a learned potential, on slabs that it relaxed and DFT didn't predicts that 1T-NiTe2 (face: (0 0 1)) has an area-weighted surface energy of the Wulff shape (MLIP-relaxed slabs, no DFT relaxation) of 0.54 J/m2, a percentage area of the dominant form in the equilibrium habit, from slabs optimised with a machine-learned interatomic potential and not DFT of 31 %, an equilibrium crystal shape (ECS) flatness (slabs relaxed by ML potential, not DFT) of 1.64, an elongation of the Wulff polyhedron based on surface slabs relaxed by a machine-learned force field instead of DFT of 1, a Wulff particle sphericity Ψ (surface slabs relaxed by a machine-learning force field, not DFT) of 0.89 and a {001} contribution to the surface area of the equilibrium crystal shape (ECS), from slabs optimized with an ML potential rather than DFT of 28 %. r2SCAN gives BeAg24Sr7F48 in P1 a bulk modulus B of 41 GPa. r2SCAN gives Zr5Si4 in P63/mcm an atomic volume of 18.4 Å^3/atom. DD-r²SCANH with spin-orbit coupling gives W3V2O14 in Pmmn a calculated energy gap of 2.58 eV. r2SCAN gives AuPt15Ni16Ge7Si24B in P1 a heat of formation of -0.49 eV atom⁻¹. r2SCAN predicts that Zr4GaN4 in Cmcm has a magnetic moment of 0.00 μB/atom. PBEsol gives a (011) slab of ZnV2N in Cmcm a workfunction of 4.17 eV. r2SCAN gives CaCdAsO5H in C2/c a calculated energy gap of 3.41 eV. r2SCAN gives a (101) slab of NiSc3 in Pnma (ISPIN = 1) a workfunction of 3.07 eV. r2SCAN predicts that CaTi6C3O6 in P-31m has a bulk modulus B of 142 GPa. r2SCAN gives OsHf6Te2 in P-62m a density of 13.34 g/cc, a decomposition energy ΔEd (compound minus competing phases) of 64 meV atom⁻¹, a cohesive energy of the solid of 6.14 eV atom⁻¹ and a density of states at the Fermi level of 0.50 per eV per atom. r²SCAN+rVV10 predicts that the (001) surface of LaInSe in P4/nmm has a workfunction of 4.11 eV. r2SCAN predicts that the (20-1) surface of Ta3GaSi5 in C2 has a surface formation energy of 2.08 J/m2. r²SCAN+rVV10 gives BiLiS2 in Cmme a hydrogenic donor binding energy of 0.7 meV, a hydrogenic donor radius of 113.0 Å and a static relative permittivity εr screening a point charge of 93.9. r²SCAN+rVV10 gives a (110) slab of Na2S·5H2O in Cmcm a surface formation energy of 0.42 J/m2. r2SCAN gives InTlO2 in R-3m a density of 9.43 g/cc, a decomposition energy ΔEd (compound minus competing phases) of 70 meV atom⁻¹ and a cohesive energy of the solid of 3.88 eV atom⁻¹. r²SCAN0 predicts that Er8AgAl7O24 in P-1 has an atomic volume of 10.1 Å^3/atom. r2SCAN predicts that YGeTe in P4/nmm has a shear modulus of 37 GPa and an E-modulus of 92 GPa. r2SCAN predicts that Ti2HfN3 in I4/mmm has a density of 8.47 g/cc, a decomposition energy ΔEd (compound minus competing phases) of 26 meV atom⁻¹, a cohesive energy of the solid of 6.92 eV atom⁻¹ and a density of states at the Fermi level of 0.37 per eV per atom. r2SCAN predicts that SnHf3O8 in C2/c has a decomposition energy ΔEd (compound minus competing phases) of 36 meV atom⁻¹. r2SCAN predicts that Sr6Cr2Ge3MoO18 in P-3m1 has a density of 5.97 g/cc, a decomposition energy ΔEd (compound minus competing phases) of 40 meV atom⁻¹ and a cohesive energy of the solid of 5.49 eV atom⁻¹. r2SCAN gives VTi2C3 in P63/mmc a calculated energy gap of 0.00 eV. r2SCAN gives Al2BeCo3 in P4/mmm an atomic volume of 10.4 Å^3/atom. rev-vdW-DF2 predicts that InOBr in Pmmn has a magnetic moment of 0.00 μB/atom.